N vacancy decorated with 2 H atoms in the interfacial region of Al2O3 on GaN(0001), depth 1.5 Å in the GaN, Ga-polar (0001) face against Al2O3, interface 1 by TASK (remark: one site in one model; shallow levels aren't counted; the passivant doesn't stay bonded at the defect; the defect moves or rebonds away from this site; includes a wider rearrangement of the stack; its depth differs with its charge) → stable defect charge at EF − EV = 0, with EV that of GaN 5 e, stable charge state at the CBM of GaN -1 e
sapphire (Al2O3), (C_{O} + Ga_{Al}) complex, charge -1, spin 1/2, about C1 symmetry, nucleus: Al with 5 O at 1.87 to 2.08 Å and 1 C at 1.97 Å, 1.97 Å from the atom with the most spin by r²SCAN on HSE06 geometries → ²⁷Al quadrupolar coupling constant -9.99 MHz, spin-up minus spin-down electron count in the atom's Voronoi cell 0.037 electrons
a-InGaO (In:Ga = 1:1), Ga atom (neighbours O at 1.81, 1.89 and 1.91 Å; H at 1.61 Å; nearest metal In at 2.97 Å; 1.61 Å from the defect) at an O vacancy holding one H (charge -1; as H on metal; the missing O was bonded to 3 In and 1 Ga; nearest metals Ga at 1.9 Å, In at 2.4 Å, In at 2.6 Å, In at 2.7 Å and In at 3.1 Å) by r²SCAN ΔSCF (remark: not checked against measurements; a learned potential made the glass; it may ionize in a larger cell; metals trap two of the electrons, and in HSE06 such forms are almost never as stable as charge +1; includes a lasting rearrangement of the glass; without the cell's charged background, about 0.2 eV higher per unit of positive charge) → Ga 2p core-level shift (CLS) from the mean Ga binding energy in the pristine film 0.05 eV
2D α-In2Se3-like GaInSeTe2 with the bottom-to-top atomic sequence Te-Ga-Se-In-Te, a polar form but with AbBaC stacking, lattice not re-relaxed but taken from the polar form, the one with its fourfold metal below by r2SCAN (remark: not checked against measurements; the gap closes away from the polar form, so it's sensitive to the k-mesh) → energy relative to the polar form 17.50 meV per 5-atom cell
Mo(C6H6)2(g) + 8 O3(g) → Mo(s) + 12 CO2(g) + 6 H2(g) by RPBE//rev-vdW-DF2 (remark: this method missed its lab check, putting depositions too far uphill) → ΔE_elec of reaction -60.10 eV, ΔrG at 200 °C, pi = 1 bar for every gas -66.29 eV, ΔrG at 300 °C, pi = 1 bar for every gas -67.45 eV, ΔrG at 400 °C, pi = 1 bar for every gas -68.61 eV
[Cu(iPr-amd)]2/(CH3)3CNH2 thermal ALD of Cu on Cu(111), doses: 10 Pa for 2 s then 100 Pa for 10 s, with 5 s purges, iPr-amd: N,N'-diisopropylacetamidinate by a mean-field microkinetic model on r²SCAN+rVV10//rev-vdW-DF2 (worse than guessing on published processes) (remark: this model missed its lab check; the precursor already loosens a ligand as it lands; the model has no sink for the precursor's carbon, so any that stays limits growth; unlimited, CVD-like growth from an endless supply of gas) → net Cu GPC at 100 °C 5.9 atoms/nm², net Cu GPC at 200 °C 5800 atoms/nm²
2H-AlN, Fe_{Al}, charge +1, spin 2, about C3v symmetry, nucleus: Al with 4 N at 1.87 to 1.90 Å, 3.14 Å from the atom with the most spin, mean of 6 alike by DD-PBE0 on HSE06 geometries → spin-up minus spin-down electron count in the atom's Voronoi cell 0.012 electrons
Si2H6* → 2 SiH3* on Cl-precovered Rh(211) (5.6 Cl/nm²), in-plane cell area 1.07 nm² by optB88-vdW//rev-vdW-DF2 (remark: the same calculation in rev-vdW-DF2 missed its lab check on clean surfaces' barriers; an adsorbed state may be short-lived; only a state on top of the layer, and a chemisorbed one may have been missed; it may split as it lands; the path may rise further; only an estimate, as no saddle converged) → forward barrier Ea,fwd, referenced to the adsorbed reactant 0.00 eV